First-principles data

- BaNiPaS3 (Cmcm): r2SCAN maximum local spin magnetic moment μ_spin within a sphere 0.68 Bohr magnetons, ΔE (lowest non-altermagnetic order minus lowest altermagnetic order) -3.0 meV per magnetic atom
- SrIrV2O8 (P-3m1): r2SCAN maximum local spin magnetic moment μ_spin within a sphere 0.42 Bohr magnetons
- Sr2ScP2 (Ibam): r2SCAN+rVV10 maximum local spin magnetic moment μ_spin within a sphere 0.39 Bohr magnetons
- Ni2Pd5Al (Pbam): r2SCAN maximum local spin magnetic moment μ_spin within a sphere 1.03 Bohr magnetons, ΔE (lowest non-altermagnetic order minus lowest altermagnetic order) -31 meV per magnetic atom
- CsTlMn2Br6 (C2/c): r2SCAN+U+rVV10 maximum local spin magnetic moment μ_spin within a sphere 4.40 Bohr magnetons, ΔE (lowest non-altermagnetic order minus lowest altermagnetic order) -0.2 meV per magnetic atom
- dichromium carbide (P-31m): r2SCAN maximum local spin magnetic moment μ_spin within a sphere 1.79 Bohr magnetons
- Ce7Ni3 (P63mc): r2SCAN maximum local spin magnetic moment μ_spin within a sphere 0.90 Bohr magnetons, average spin splitting within 1 eV below the valence band maximum 0.012 eV, splitting between spin-up and spin-down bands averaged over the bottom 1 eV of empty states 0.005 eV, maximal spin polarization P of the charge current 0.0 %
- Hf6FeP2 (P-62m): r2SCAN maximum local spin magnetic moment μ_spin within a sphere 1.33 Bohr magnetons
- Y3Co7Al2 (R-3m): r2SCAN maximum local spin magnetic moment μ_spin within a sphere 1.84 Bohr magnetons
- LaCrSi (Pnma): r2SCAN maximum local spin magnetic moment μ_spin within a sphere 3.51 Bohr magnetons, ΔE (lowest non-altermagnetic order minus lowest altermagnetic order) -208 meV per magnetic atom
- YTa2CrC4 (Cmcm): r2SCAN maximum local spin magnetic moment μ_spin within a sphere 0.63 Bohr magnetons
- YCu3(OH)6Cl3 (P-3m1): r2SCAN+U maximum local spin magnetic moment μ_spin within a sphere 0.73 Bohr magnetons
- LiMnPaSe4 (Imma): r2SCAN+rVV10 maximum local spin magnetic moment μ_spin within a sphere 4.33 Bohr magnetons, ΔE (lowest non-altermagnetic order minus lowest altermagnetic order) -9.4 meV per magnetic atom
- Zr2CoGa3 (Cm): r2SCAN maximum local spin magnetic moment μ_spin within a sphere 1.31 Bohr magnetons
- Tc2SbO6 (C2/c): r2SCAN maximum local spin magnetic moment μ_spin within a sphere 0.79 Bohr magnetons, ΔE (lowest non-altermagnetic order minus lowest altermagnetic order) -16 meV per magnetic atom
- KFe(CO3)2 (R-3): r2SCAN+U maximum local spin magnetic moment μ_spin within a sphere 4.06 Bohr magnetons